First-principles data

- aniline adsorbed on Si(111), with one CH3 on each top Si atom, coverage 0.87 per nm², intact: ωB97M-V//r²SCAN+rVV10 (remark: not checked against measurements) E_slab+ads − E_slab − E_ads,free -0.48 eV
- CH₃CHO/RuAl(100) (Al-terminated): rev-vdW-DF2 (remark: this method missed its lab check) chemisorption or physisorption energy (negative if bound) -1.68 eV, reaction energy to form it from the gases CH₄, H₂O and H₂ 0.87 eV
- AlMe2Cl adsorbed on bare wurtzite ZnO(10-10), molecular adsorbate, areal density 0.75 nm⁻²: rev-vdW-DF2//r²SCAN+rVV10 (remark: not checked against measurements; counts from the monomer, though the vapour can be largely dimers; at best metastable, as a reacted form is lower in r2SCAN+rVV10) E_slab+ads − E_slab − E_ads,free -2.48 eV
- CH₄ on an initially clean (111) surface of Cu₂O, molecular adsorbate, areal density 0.81 nm⁻²: RPBE-D3//r²SCAN+rVV10 (remark: distant slab atoms move, so it may depend on the cell's size; the surface is metastable, as it has a lower form) E_slab+ads − E_slab − E_ads,free -0.27 eV
- SiF₂I₂/NbSi₂(10-12) (Si-terminated): rev-vdW-DF2 (remark: this method missed its lab check) chemisorption or physisorption energy (negative if bound) -0.55 eV, ΔE_form (ref. HF(g), SiH₄(g), HI(g), H₂(g)) -4.31 eV
- EtNH2 adsorbed on fluorinated monoclinic HfO2(-111), with 18.3 F per nm², molecular adsorbate, areal density 0.76 nm⁻²: r²SCAN+rVV10 in VASP (remark: not checked against measurements; the surface is metastable, as it has a lower form; a bond of the surface opens) E_slab+ads − E_slab − E_ads,free -1.76 eV
- EtSH adsorbed on amorphous InGaZnO4 with 6.9 OH per nm², molecular adsorbate, areal density 0.86 nm⁻²: HSE06-D3//r²SCAN+rVV10 (remark: not checked against measurements; one small patch, and a learned potential made the glass; the surface is metastable, as it has a lower form) E_slab+ads − E_slab − E_ads,free -0.78 eV
- Ta(NtBu)(NEt2)3 adsorbed on hydroxylated α-Al2O3(0001), with 15.3 bridging OH per nm², coverage 0.73 per nm², intact: RPBE-D3//r²SCAN+rVV10 (remark: not checked against measurements) E_slab+ads − E_slab − E_ads,free -1.32 eV
- Ni(dmap)2 adsorbed on Ni/Si-terminated NiSi(111) precovered with 2.6 Si per nm², 1.54 nm² cell, dmap: 1-dimethylamino-2-propoxide: optB88-vdW//rev-vdW-DF2 (remark: the same calculation in rev-vdW-DF2 missed its lab check on clean surfaces) chemisorption or physisorption energy (negative if bound) -2.04 eV
- SiH2(NHtBu)2 adsorbed on a free monolayer of MoS2, molecular adsorbate, areal density 0.72 nm⁻²: ωB97M-V//r²SCAN+rVV10 (remark: not checked against measurements) E_slab+ads − E_slab − E_ads,free -0.81 eV
- CF adsorbed on Ir(111), with a quarter layer of O in fcc hollows (2×2), coverage 0.98 per nm², intact: vdW-DF2 (remark: not checked against measurements; at best metastable, as a reacted form is lower in r2SCAN+rVV10; a bond of the surface opens) E_slab+ads − E_slab − E_ads,free -4.55 eV
- AlEt3 adsorbed on bare Ti(0001), molecular adsorbate, areal density 0.84 nm⁻²: vdW-DF2 (remark: the same calculation in r2SCAN+rVV10 missed its lab check; counts from the monomer, though the vapour can be largely dimers; at best metastable, as a reacted form is lower in r2SCAN+rVV10) E_slab+ads − E_slab − E_ads,free -1.40 eV
- Mo(CO)₆ on am-SiO₂ with a surface Si-CH₃ concentration of 4.1×10¹⁴ cm⁻², molecular adsorbate, areal density 0.69 nm⁻²: CCSD(T)-corrected RPA+rSE//r²SCAN+rVV10 (remark: not checked against measurements; one small patch, and a learned potential made the glass) E_slab+ads − E_slab − E_ads,free -0.52 eV
- NH3 adsorbed on Ge(100)-(2×1), with one H on each dimer atom, coverage 0.78 per nm², intact: RPA@PBEsol//r²SCAN+rVV10 (remark: not checked against measurements) E_slab+ads − E_slab − E_ads,free -0.20 eV
- SiCl₄/TaSi₂(10-12) (Si-terminated): optB88-vdW//rev-vdW-DF2 (remark: the same calculation in rev-vdW-DF2 missed its lab check) chemisorption or physisorption energy (negative if bound) -0.52 eV, reaction energy to form it from the gases HCl, SiH₄ and H₂ -3.78 eV
- clean anatase TiO₂(001) with adsorbed H₂S, molecular adsorbate, areal density 0.78 nm⁻²: HSE06-D3//r²SCAN+rVV10 (remark: not checked against measurements; the real surface's reconstruction is left out; at best metastable, as a reacted form is lower in r2SCAN+rVV10; a bond of the surface opens) E_slab+ads − E_slab − E_ads,free -1.04 eV